First-principles data

1. LiZrNO (P-6m2): PET-MAD-S 1.6 (machine-learned potential) mean atomic volume 12.2 Å3/atom
2. NiAs-type SnCu (P63/mmc), -2.4% biaxial strain in the (10-10) plane: HSE03 (remark: doubtful) strain energy 9.315 meV atom⁻¹